- NiAu2Sn4(110) surface (space group C2/m), 7.7 Å thick: DFT-LDA (remark: doubtful: it includes the strain energy of another functional's geometry) surface energy γ 0.92 J/m^2
- Zr2N (space group I41/amd), (001) surface, 4.8 Å film: r2SCAN meta-GGA mean distance to the closest neighbouring atom 2.276 Å, z_max − z_min of the slab's atomic positions 2.657 Å, shortest interatomic distance 2.273 Å